Simulation summary

ordered Mg$_{0.5}$Zn$_{0.5}$Te (P3m1)
functional: PET-OMat-S (machine-learned potential)
volume: 32.1 Å³/atom